DFT results

Within r2SCAN meta-GGA, rhombohedral In3Pt10Sn3 (R3m) is found to have an E_f of -0.41 eV/atom.